DFT (r2SCAN) run on Ac₂O₆Re (P2₁/c) finished: sizes of spin moments (with spin-orbit coupling, Re) = 0.38 μB
DFT (r2SCAN) run on IrO₆TeTl (Imma) finished: sizes of spin moments (with spin-orbit coupling, Ir) = 0.59 μB
r²SCAN+rVV10 run on KPuSe₃Zn (Cmcm) finished: sizes of spin moments (with spin-orbit coupling, Pu) = 4.66 μB, net spin moment (with spin-orbit coupling) = 4.86 μB per formula unit
r²SCAN+rVV10 run on Ce₃Sb₅Ti (P6₃/mcm) finished: sizes of spin moments (with spin-orbit coupling, Ce) = 0.94 μB, net spin moment (with spin-orbit coupling) = 2.92 μB per formula unit
DFT (r2SCAN) run on Ba₂O₆PaV (Fm-3m) finished: sizes of spin moments (with spin-orbit coupling, V) = 1.47 μB
DFT (r2SCAN) run on IrKO₆Ru (P312) finished: sizes of spin moments (with spin-orbit coupling, Ru) = 1.14 μB, sizes of spin moments (with spin-orbit coupling, Ir) = 0.75 μB, net spin moment (with spin-orbit coupling) = 0.19 μB per formula unit
DFT (r2SCAN) run on EuHf₂N₃ (P-3m1) finished: sizes of spin moments (with spin-orbit coupling, Eu) = 6.54 μB, net spin moment (with spin-orbit coupling) = 6.85 μB per formula unit
DFT (r2SCAN) run on AuFeZn₆ (P4/mmm) finished: sizes of spin moments (with spin-orbit coupling, Fe) = 2.65 μB
r²SCAN+rVV10 run on MgPu₂S₆Tl₃ (C2/m) finished: sizes of spin moments (with spin-orbit coupling, Pu) = 4.19 μB, net spin moment (with spin-orbit coupling) = 8.70 μB per formula unit
DFT (r2SCAN) run on Co₂P₂Ra (I4/mmm) finished: sizes of spin moments (with spin-orbit coupling, Co) = 0.56 μB, net spin moment (with spin-orbit coupling) = 1.04 μB per formula unit
r²SCAN+U+rVV10 run on Cl₁₂FeRb₄Te (P4/mmm) finished: sizes of spin moments (with spin-orbit coupling, Fe) = 4.00 μB, net spin moment (with spin-orbit coupling) = 4.03 μB per formula unit
DFT (r2SCAN) run on HfS₁₇Th₈ (C2/m) finished: sizes of spin moments (with spin-orbit coupling, Hf) = 0.18 μB, net spin moment (with spin-orbit coupling) = 1.09 μB per formula unit
DFT (r2SCAN) run on Rh3PdPt4 (I4/mmm) finished: sizes of spin moments (with spin-orbit coupling, Pd) = 0.24 μB, sizes of spin moments (with spin-orbit coupling, Pt) = 0.26 μB, net spin moment (with spin-orbit coupling) = 3.01 μB per formula unit
r²SCAN+rVV10 run on AgK₃Np₂Se₆ (C2/m) finished: sizes of spin moments (with spin-orbit coupling, Np) = 2.89 μB
DFT (r2SCAN) run on HfPt₆Rh (P4/mmm) finished: sizes of spin moments (with spin-orbit coupling, Rh) = 0.83 μB, sizes of spin moments (with spin-orbit coupling, Pt) = 0.13 μB, net spin moment (with spin-orbit coupling) = 1.54 μB per formula unit
r²SCAN+U+rVV10 run on Cl₆LiMnTl (P312) finished: sizes of spin moments (with spin-orbit coupling, Mn) = 4.45 μB